First-principles data

Compound, Space group, Theory, Remark, Result
VMnNi₂ intermetallic, I4/mmm, PBEsol, doubtful, DOS near EF (about ±0.2 eV) 0.759 states/eV per atom; average vF 2.803 10⁵ m/s; spin polarisation near the Fermi level -0.79 %; Hill-averaged shear modulus GH 113.6 GPa; VRH-averaged elastic modulus E 289.5 GPa; C11 282.2 GPa
Al₇Sb₅As₂, R3m, PBEsol, -, average volume per atom 27.5 A^3/atom